Compound & Symmetry & Case & Functional & Remark & Result \\
\hline
Zr$_4$V$_8$W$_4$C$_7$N & Fmm2 & - & r2SCAN meta-GGA & - & average nearest-neighbor distance around C (CN = 6) 2.197 Å \\
Sc$_2$Se$_3$ & C2/m & I substituting for Se (ISe) (site 1 of 2), site fraction 1/18 & r2SCAN meta-GGA & - & cell length a 6.726 Å; cell parameter along the b axis 11.55 Å; lattice parameter c 6.742 Å; mean dopant-site bond length (CN = 4) 2.980 Å; volumetric strain based on volume per atom 1.161 % \\
TlHgInBr$_3$Cl$_3$ & P1 & - & DFT (PBEsol) & doubtful: two programs disagree under PBEsol & electron effective mass 0.78 m_0 \\
HfZr$_2$Rh$_2$NiAl$_3$ & Cm & neutral Hf on the Rh site (HfRh), supercell size: 27 atoms, reference: pure elements & DFT (PBEsol) & - & formation energy E$_f$ 3.30 eV \\
Ba$_4$AgAuO$_4$F$_2$ & C2/m & - & SevenNet-0+D3(BJ) (machine-learned potential) & - & bulk modulus K 47 GPa \\
CuBSSe & Cc & (010) surface, 14.4 Å film & HSE06 hybrid DFT & - & surface energy γ 0.29 J/m^2 \\
η-AuSn$_4$(010) & Ccce & thickness t = 11.8 Å & HSE06 hybrid DFT & - & vacuum work function 4.06 eV \\
YF$_3$(0001) & P$\bar{3}$c1 & thickness t = 10.4 Å & DFT (PBEsol) & - & conduction band minimum below the vacuum level 1.43 eV \\
InGa$_2$AlP$_4$ & P3m1 & neutral vacancy on the Ga sublattice (VGa) (site 1 of 2), 32-site supercell & r2SCAN meta-GGA & - & average outward displacement of the defect's nearest neighbors 0.008 Å; largest host-atom relaxation distance 0.072 Å \\
CuWO$_4$(001) & P2$_1$/c & thickness t = 7.9 Å & DFT (PBEsol) & not the ground state & spin polarization around the Fermi energy 20.42 %; maximum local spin moment 0.585 Bohr magnetons \\
Cs$_2$InBr$_3$Cl$_2$ & Cm & - & r2SCAN meta-GGA & - & electron effective mass 0.59 m_0 \\
Zn$_8$S$_3$Se$_4$Te & Pm & neutral vacancy on the Zn sublattice (VZn) (site 8 of 8), 32-site supercell & HSE06 hybrid DFT & doubtful: a missing or small moment may come from starting with too little spin, or none & calculated largest spacing between adjacent energy levels near the Fermi level 2.124 eV; calculated ε(lowest unoccupied) − ε(highest occupied) 0.000 eV \\
Ba$_2$NiP(11$\bar{2}$0) & R3m & thickness t = 8.2 Å & mBEEF & - & vacuum work function 2.30 eV \\
VAl$_4$O$_7$ & Cmcm & - & HISS & - & calculated largest spacing between adjacent energy levels near the Fermi level 3.580 eV; calculated ε(lowest unoccupied) − ε(highest occupied) 3.580 eV; maximum local spin moment 2.455 Bohr magnetons \\
HgSn$_3$SbP(010) & P2$_1$/m & thickness t = 4.0 Å & DFT (PBEsol) & doubtful: the gap is so narrow that the bands may be crossed or inverted & calculated energy band gap 0.08 eV \\
ZrMoO5 & C2/c & - & HSE06 hybrid DFT & doubtful: it relaxed to a cell whose proportions differ from the given one's by over 8% & E$_f$ -2.57 eV per atom \\
YScCSe(11$\bar{2}$0) & P6$_3$mc & thickness t = 5.4 Å & r2SCAN meta-GGA & - & average nearest-neighbor distance 2.347 Å; slab thickness d between the centres of the outermost atoms 4.592 Å; minimum atomic pair distance r$_{min}$ 2.137 Å \\
MnAl(101) & P4/mmm & thickness t = 6.4 Å & r2SCAN meta-GGA & - & average DOS within approximately ±0.2 eV of the Fermi level 0.573 states/eV per atom; spin polarization around the Fermi energy -26.87 %; maximum local spin moment 3.374 Bohr magnetons \\
Sc$_5$CuZn$_4$ & P4/mmm & - & DFT (PBEsol) & - & bulk modulus K 86 GPa \\
BaIr$_2$Ga$_3$ & Cmcm & Al substituting for Ga (AlGa) (6-fold site), site fraction 1/12 & DFT (PBEsol) & - & average DOS within approximately ±0.4 eV of the Fermi level 0.438 states/eV per atom \\
PtS$_2$ & Pbca & 2D form, 4-layer stack & HSE06 hybrid DFT & - & valence band maximum below the vacuum level 5.81 eV \\
Ca3Mg2In2 & - & (001) film, about 10 Å thick (on the ordered crystal's own axes) & DFT (PBEsol) & - & vacuum work function 2.60 eV \\
Pd$_5$Ni(10$\bar{1}$0) & R32 & thickness t = 8.1 Å & MEAM (force field) & - & surface energy γ 1.66 J/m^2 \\
Sc$_3$RhNi$_2$(110) & P4/mmm & thickness t = 8.9 Å & DFT (PBEsol) & - & vacuum work function 3.77 eV \\